Simulation summary

MFM capacitor at 0 V (ferroelectric: Pca21 Hf₀.₅Zr₀.₅O₂ (001), both electrodes: Si-terminated CoSi₂ (001)), 8 cation planes thick, ordered alloy, fluorite-type CoSi2 strained to fit the film, abrupt single-domain model, polarization counted from cubic fluorite, with 1/2 H added for each outermost cation at its top interface, at the top electrode / r2SCAN+rVV10 (remark: this method missed its lab check; the electrode is strained by up to 5.1%; includes any change in the interface's bonding) / n-type Schottky barrier for P away from the electrode relative to P toward it: 0.41 eV / effective charge-screening length l_eff: 0.034 angstrom
O-site Cl in amorphous In-Ga mixed oxide ([In]:[Ga] = 2:1), O site, first-shell In at 2.08, 2.14, 2.15 and 2.40 Å in the undefected cell / HSE06 (remark: a learned potential made the glass; not checked against measurements; one site in one model) / Fermi level, counted upwards from the conduction band minimum, at which the ion takes two electrons and parts into a neutral O vacancy and a distant ion (charge +1): 0.49 eV
cation–anion codoped Pca2₁ ZrO₂ (Sc on 3.12% of cation sites, H on 1.56% of anion sites), no applied stress, one SQS realization with cell contents Zr₃₁ScO₆₃H / r2SCAN+rVV10 (remark: not checked against measurements) / ε∞ (mean): 5.06
amorphous In-Zn-O with In:Zn = 2:1, Zn atom (bonded to 3 O; 3.83 Å from the defect) at an O vacancy (charge 0; the missing O was bonded to 3 In; nearest metals In at 1.6 Å, In at 2.0 Å, In at 2.1 Å, Zn at 3.6 Å and Zn at 3.6 Å) / r2SCAN (remark: not checked against measurements; a learned potential made the glass; with the core hole its sign may differ) / initial-state ΔBE(Zn 1s) vs. the Zn mean in the defect-free film: 0.66 eV / initial-state Zn 1s core-level shift (CLS) from the same atom's binding energy in the pristine structure: 0.04 eV
pristine NiSi(010) in the Pnma setting with b as the smallest lattice parameter, Cl atom (in Cl3Nb; bonded to Nb, and to Ni of the surface) of reacted NbCl5 (split into Cl3Nb (on Ni and Si), Cl (on Si) and Cl (on Ni and Si)), θ = 0.89 nm⁻² / RPBE ΔSCF on r2SCAN+rVV10 geometries (remark: not checked against measurements; the thin slab distorts; the surface is metastable, as it has a lower form; other products may be lower) / ΔEB(Cl 2p3/2) + Φ(adsorbate-free surface), relative to the average over 5 Cl bonded to Nb in gaseous NbCl₅: -2.87 eV
H interstitial in amorphous In-Si-Zn-O (In:Si:Zn = 3:1:2), 145-atom supercell, sample 6 / HSE06 + transition-state theory with r2SCAN prefactors (remark: a learned potential made the glass; the activation energy is too high, to judge by measurements on In-Ga-Zn oxides) / base-10 logarithm of the defect diffusivity in cm²/s at 100 °C in the +1 charge state: -16.1 / base-10 logarithm of the defect diffusivity in cm²/s at 200 °C in the +1 charge state: -13.1 / base-10 logarithm of the defect diffusivity in cm²/s at 300 °C in the +1 charge state: -11.2 / base-10 logarithm of the defect diffusivity in cm²/s at 400 °C in the +1 charge state: -9.8
amorphous In-Ga oxide (In:Ga = 3:1), Ga atom (bonded to 4 O; 3.21 Å from the defect) at interstitial H (charge -1; as a hydroxyl; nearest metals Ga at 2.7 Å, Ga at 2.7 Å, In at 2.8 Å, In at 2.8 Å and Ga at 3.2 Å) / r2SCAN (remark: such values missed their lab check; a learned potential made the glass; metals trap two of the electrons, and in HSE06 such forms are almost never as stable as charge +1; includes a lasting rearrangement of the glass; the sign means little, as η is near 1) / nuclear quadrupole coupling constant C_Q of ⁷¹Ga: 13.9 MHz / electric field gradient asymmetry parameter: 0.95
silver (Ag) (Fm-3m, no. 225), free-standing (111) nanofilm (thickness 1.19 nm), 5 layers of atoms, upper face decorated with ordered nitrogen adatoms (6.9 nm⁻²), J ∥ [10-1], T = 300 K, decomposed by projected weight in spheres around the atoms / r2SCAN (remark: magnetic here, unlike the bulk, perhaps spuriously; functionals differ widely on its moments; the adsorbed layer is unstable against desorbing as molecules) / ballistic conductance projected onto the N adsorbate, normalized to the total: 11.7 % / fraction of the ballistic conductance carried by layer 1 from the top: 13.4 % / fraction of the ballistic conductance carried by layer 2 from the top: 15.8 % / fraction of the ballistic conductance carried by layer 3 from the top: 20.8 % / fraction of the ballistic conductance carried by layer 4 from the top: 20.4 % / fraction of the ballistic conductance carried by layer 5 from the top: 17.9 %
reaction ZrCpCl3* → ZrCl3* + (Cp)* on Al-terminated D023-ZrAl3(110) / optB88-vdW//rev-vdW-DF2 (remark: the same calculation in rev-vdW-DF2 missed its lab check; DFT didn't follow the whole path) / barrier height from the adsorbed reactant to the transition state: 1.25 eV / apparent activation barrier, referenced to the gas-phase reactant: -0.41 eV
Rh(acac)(cod) adsorbed on Rh(111) precovered with 5.7 CO per nm², 1.57 nm² cell, acac: acetylacetonate, cod: 1,5-cyclooctadiene / rev-vdW-DF2 / shortest adsorbate-surface Rh-Rh bond length: 2.94 angstrom / minimum adsorbate–surface C–Rh distance: 2.18 angstrom / minimum adsorbate–surface O–Rh distance: 2.08 angstrom / longest carbon-carbon bond length in the adsorbate: 1.54 angstrom / longest Rh-O bond length in the adsorbate: 2.15 angstrom / longest C-O bond length in the adsorbate: 1.39 angstrom
the 180° domain wall on (010) in polar orthorhombic (Pca21) Hf0.5Zr0.5O2, with the tetragonal pattern reversed and the polar layers in register, which is locally Pbca, cations ordered in planes that alternate along c, at +2% biaxial strain across the polar axis / LDA on r2SCAN+rVV10 geometries (remark: not checked against measurements) / areal energy density of the domain wall: 0.1 mJ/m²
amorphous In-Ga-Zn oxide (In:Ga:Zn = 2:3:1), Ga atom (neighbours O at 1.83, 1.90, 1.91 and 1.94 Å; H at 1.74 Å; nearest metal In at 3.08 Å; 1.74 Å from the defect) at an O vacancy holding one H (charge +1; as H on metal; the missing O was bonded to 2 In and 2 Ga; nearest metals In at 2.1 Å, Ga at 2.2 Å, Ga at 2.4 Å, In at 2.5 Å and Zn at 2.9 Å) / LAK on r2SCAN geometries (remark: such values missed their lab check; a learned potential made the glass) / nuclear quadrupole coupling constant C_Q of ⁷¹Ga: 22.8 MHz / electric field gradient asymmetry parameter: 0.24